First-principles data

According to DFT-HSE06, F on O's site next to Si on Hf's site in HfO2 (Pca21) has a binding energy (positive if they attract) (Fermi level at the host's own trapped hole's level) of 0.11 eV, a binding energy (positive if they attract) (Fermi level at mid-gap) of 0.79 eV and a binding energy (positive if they attract) (between neutral defects) of 1.20 eV.
At the PBE0 level, Si on La's site next to interstitial H in hexagonal La2O3 (P-3m1) shows a binding energy (positive if they attract) (Si_La(+1) + H_i(+1) → Si_La–H_i(+2)) of 0.78 eV, a binding energy (positive if they attract) (Si_La(+1) + H_i(-1) → Si_La–H_i(0)) of 0.36 eV and a binding energy (positive if they attract) (Si_La(-1) + H_i(-1) → Si_La–H_i(-2)) of 0.20 eV.